Crystal	Space group	Method	CIELAB lightness	Color coordinate a*	CIE b*	Metric chroma C*_ab
C2CuNb4S	P-6m2, #187	r2SCAN	76	2	1	2
AcAl2	P6/mmm, #191	r2SCAN	76	-6	-1	6
CoCrN2	I-42d, #122	r2SCAN	71	0.00	1	1
AuCuLa2Pt	P21/m, #11	r2SCAN	75	3	4	4